At the r²SCAN level, As4Ga3In2Sb (R3m, No. 160) shows a volume per atom of 26.3 Å³/atom.
At the r2SCAN+D3(BJ)-ATM level, the (110) surface of ScAlN2 (scandium aluminum nitride) (P4/mmm, No. 123) (15.0 Å film) shows an ionisation energy of 3.74 eV.
According to r²SCAN, a Mo atom occupying a Nb lattice site in CNb2P MAX phase (1 in 16) has an electronic density of states near the Fermi level (within about 0.4 eV) of 0.349 states/eV per atom.
At the GFN1-xTB (tight binding) level, neutral antisite Se on the W sublattice in NbS3SeW (P3m1, No. 156) (24-atom cell) shows an electronic density of states near the Fermi level (within about 0.4 eV) of 0.639 states/eV per atom.
According to GGA-PBE, a Fe atom occupying a Ta lattice site in a sheet of TaS2 (tantalum sulfide) (1 in 12) (remark: doubtful: it includes the strain energy of another functional's geometry) has a substitution energy of 1.85 eV.
According to DFT-LDA, rutile HfO2(100) surface (P4_2/mnm, No. 136) (12.0 Å film) has an ionisation energy of 8.01 eV.
At the PET-OMAD-S (machine-learned potential) level, Pt2CdGa3 intermetallic (Pn-3m, No. 224) shows a volume per atom of 18.4 Å³/atom.
At the PBE+D3(BJ) level, SbAsP2 (P1) shows a formation energy per atom of 0.09 eV per atom.
According to GGA-PBEsol, the (110) surface of InSb (indium antimonide) (6.9 Å film) has an ionisation energy of 4.60 eV. Experiment gives it an ionisation energy of 4.77 eV (single crystal, (110) face, photoelectric threshold).
At the GGA-PBEsol level, Ta2NbP3 (tantalum niobium phosphide) (P-62m, No. 189) shows a C33 of 438.5 GPa, a C44 of 210.4 GPa, an isotropic Poisson ratio (VRH) of 0.243, an aggregate compressional wave velocity VP of 6.284 km s⁻¹, a polycrystalline transverse sound velocity of 3.662 km s⁻¹ and a Debye temperature from elastic constants of 484.6 K.
At the GGA-PBEsol level, hcp Al(11-20) surface (P6_3/mmc, No. 194) (7.1 Å film) (remark: doubtful: it includes the strain energy of another functional's geometry) shows a surface energy per unit area of 1.15 J/m². When Al (Fm-3m) is measured, the mean surface energy is 0.98 J/m² (crystal-vapor).
At the rVV10 level, neutral antisite Sn on the Ge sublattice (site 4 of 4) in Ge3S2Se2Sn (Pm, No. 6) (32-atom cell, from the pure elements) shows an E_form of -0.32 eV.
At the GGA-PBEsol level, the (100) surface of CuTiGe (copper titanium germanide) (Cmcm, No. 63) (3.8 Å film) shows a calculated band gap of 0.00 eV.
At the DFT-LDA level, a free-standing 2D crystal of HfSn4S10 (hafnium tin sulfide) (C2/m, No. 12) (1 layer) (remark: doubtful: the k-mesh, or the interpolation on it, may be too coarse) shows a calculated min. direct gap of 1.272 eV.
According to r²SCAN, WHfO4 (tungsten hafnium oxide) (Pmmm, No. 47) has an electronic density of states near the Fermi level (within about 0.4 eV) of 0.472 states/eV per atom.
At the rev-vdW-DF2 level, a free-standing 2D crystal of C3Ge2Pb (P3m1, No. 156) (1 layer) shows a formation energy per atom of 0.93 eV per atom.
According to HSE06@PBE, the (010) surface of BaSe2 (barium selenide) (C2/c, No. 15) (12.0 Å film) has a calculated band gap of 1.57 eV.
According to SevenNet-0 (machine-learned potential), MoW5C3Si3 (P31m) has a formation energy per atom of -0.19 eV per atom.
According to HSE06@PBE, a free-standing 2D crystal of Bi3SbTe6 (Pm, No. 6) (2 layers) has an ionisation energy of 4.97 eV.
At the GGA-PBEsol level, a Sb atom occupying a Cu lattice site in CuCr2Se4 (copper chromium selenide) (I4_1/amd, No. 141) (1 in 4) shows a spin polarization around the Fermi energy of 68.92 %, a net spin magnetization integrated over the cell of 22.01 μ_B and a maximum site-projected spin moment of 2.828 μ_B.
At the DFT-LDA level, Sr substituting for La in LaPd2Sb2 (P4/nmm) (1 in 6) shows a length of lattice vector a of 4.605 Å, a lattice constant c of 10.34 Å, an average nearest-neighbor distance at the 18-coordinate dopant site of 3.541 Å and a ΔV_atom/V_atom of 0.273 %.
At the PBE+D3(BJ) level, the (11-20) surface of CsICl2 (R-3m) (12.0 Å film) shows an ionisation energy of 5.70 eV.
According to GGA-PBEsol, GePt2Si(010) surface (Pmc2_1, No. 26) (6.0 Å film) (remark: doubtful) has an electronic density of states near the Fermi level (within about 0.2 eV) of 0.542 states/eV per atom.
According to HSE06@PBE, F2HNa3 (C2/m, No. 12) has a calculated band gap of 5.34 eV.
According to GGA-PBE, GeN2Zn(11-20) surface (P3m1, No. 156) (7.9 Å film) has an EA of 5.01 eV.
According to GGA-PBEsol, the (11-20) surface of In2Al3Sb5 (indium aluminum antimonide) (R3m, No. 160) (4.5 Å film) has an EA of 3.76 eV.
At the rVV10 level, Hf3S9SeZr2 (Cm, No. 8) shows a volume per atom of 23.2 Å³/atom.
According to r2SCAN+D3(BJ)-ATM, a Sb atom occupying a S lattice site in GaIn3SSe3 (P3m1, No. 156) (under -3% of biaxial strain in the (0001) plane (on the ordered crystal's own axes), 1 in 4) (remark: doubtful) has a net spin magnetization integrated over the cell of 0.360 μ_B and a maximum site-projected spin moment of 0.045 μ_B.
According to GGA-PBE, AlGaIn3N2Sb3 (Cm, No. 8) has a shortest interatomic distance of 1.886 Å.
At the GGA-PBEsol level, the (110) surface of Fe3NiB2 (iron nickel boride) (Fmm2, No. 42) (7.2 Å film) shows a net magnetization of 1.06 μB per atom.
At the GGA-PBEsol level, Al2CS(11-20) surface (P3m1, No. 156) (6.9 Å film) shows an EA of 3.41 eV.
At the r²SCAN level, a (10-10)-cut slab of PdAuSn2 intermetallic (about 15 Å thick) shows an electronic density of states near the Fermi level (within about 0.2 eV) of 0.422 states/eV per atom.